Within r2SCAN+rVV10, the CoAl(111)/hexagonal CdS(10-10) interface, coincidence cell 2 is found to have a shortest interfacial contact distance of 2.09 Å and an interfacial dipole of -0.128 eV.
Pm-3m LaMg(100) on Fm-3m LiF(100) was studied in r2SCAN+rVV10, where its shortest interfacial contact distance equals 2.30 Å and its interfacial dipole equals 1.77 eV.
the Mo3Ti(0 1 5) surface [Immm] was studied in r2SCAN meta-GGA, where its surface energy equals 3.1 J/m^2.
the MoNb2(1 0 5) surface [I4/mmm] was studied in r2SCAN meta-GGA, where its work function φ equals 4.2 eV.
a CuPd(110)/PbF2(111) stack was studied in r2SCAN+rVV10, where its interlayer distance at the interface equals 2.06 Å.
Cmmm Nb5B6(010) on I4/mmm CsAuCl3(001) was studied in r2SCAN+rVV10 with HSE06 band edges (remark: this method failed a lab check: a barrier's change between two metals on one substrate), where its n-type SBH equals -0.132 eV and its p-type SBH equals 0.971 eV.
Within r2SCAN+rVV10, a bilayer with HfSe2 on top of MgAl2Se4 is found to have an Eb of 12.5 meV/Å^2, a van der Waals gap of 3.55 Å and an interfacial dipole of 0.0890 eV.
I4/mmm In(101) on P63/mmc CuS(0001), fit 2 was studied in r2SCAN+rVV10, where its shortest interfacial contact distance equals 2.66 Å.
Within r2SCAN+rVV10 with HSE06 band edges, the InSb(110)/LaGaO3(100) heterojunction is found to have a VBO (InSb relative to LaGaO3) of 3.41 eV and a CBO (InSb relative to LaGaO3) of -2.01 eV.
Within r2SCAN+rVV10, the InAs(110)/rhombohedral GeTe(11-20) interface, coincidence cell 2 is found to have a work of interfacial separation of 0.557 J/m^2, a shortest interfacial contact distance of 2.61 Å and an interfacial dipole of -0.205 eV.
the monoclinic Al2O3(100)/MoSe2(0001) interface was studied in r2SCAN+rVV10, where its work of interfacial separation equals 0.387 J/m^2, its shortest interfacial contact distance equals 3.23 Å and its interfacial dipole equals 0.111 eV.
F-43m CuI(110) on Pm-3m BaSnO3(100), fit 3 was studied in r2SCAN+rVV10 with HSE06 band edges, where its VBO (CuI relative to BaSnO3) equals 2.36 eV and its CBO (CuI relative to BaSnO3) equals 2.33 eV.
a bilayer with BiOCl on top of SbI3 was studied in r2SCAN+rVV10, where its Eb equals 10.1 meV/Å^2, its van der Waals gap equals 3.52 Å and its interfacial dipole equals -0.00476 eV.
a bilayer with WSTe on top of WSe2 was studied in HSE06 with r2SCAN's spin-orbit shift, where its calculated energy gap of WSe2 equals 1.72 eV and its calculated energy gap of WSTe equals 1.65 eV.
Ti3GeO8 [P2/m] was studied in r2SCAN meta-GGA, where its formation energy per atom equals -2.9 eV atom⁻¹.
the Sb2Te3(0001)/Sr4As2O(101) interface was studied in r2SCAN+rVV10, where its work of interfacial separation equals 0.612 J/m^2, its shortest interfacial contact distance equals 2.65 Å and its interfacial dipole equals 1.74 eV.
the BaMg2As2(0001)/Cu2MgSiSe4(010) heterojunction was studied in r2SCAN+rVV10 with HSE06 band edges, where its VBO (BaMg2As2 relative to Cu2MgSiSe4) equals 0.821 eV and its CBO (BaMg2As2 relative to Cu2MgSiSe4) equals 0.278 eV.
Fm-3m PtSn2(110) on F-43m AlSb(110) was studied in r2SCAN+rVV10, where its shortest interfacial contact distance equals 2.48 Å and its interfacial dipole equals -0.231 eV.
Within r2SCAN+rVV10, the ScGe2(001)/Pd13Te3(110) interface is found to have a work of interfacial separation of 3.10 J/m^2, a shortest interfacial contact distance of 2.38 Å and a junction contact potential of -0.803 eV.
Within r2SCAN+rVV10 with HSE06 band edges, Ag2O3(010) contacted by Ag(110) (remark: this method failed a lab check: a barrier's change between two metals on one substrate) is found to have an n-type SBH of 0.385 eV and a p-type SBH of 1.32 eV.
the Lu2Ti2O7(100)/BaTe(100) heterojunction was studied in r2SCAN+rVV10 with HSE06 band edges, where its VBO (Lu2Ti2O7 relative to BaTe) equals -2.51 eV and its CBO (Lu2Ti2O7 relative to BaTe) equals -0.286 eV.
NiWO4(120) contacted by Al(111) was studied in r2SCAN+rVV10 with HSE06 band edges (remark: this method failed a lab check: a barrier's change between two metals on one substrate), where its n-type SBH equals 0.667 eV and its p-type SBH equals 3.22 eV.
Within r2SCAN meta-GGA, NiHf3Si3 [C2/m] is found to have a volume per atom of 16 Å^3/atom.
Within r2SCAN+rVV10 with HSE06 band edges, DyCl3(001) contacted by TiB(101) (remark: this method failed a lab check: a barrier's change between two metals on one substrate; 4f levels left out) is found to have an n-type SBH of 0.268 eV and a p-type SBH of 4.52 eV.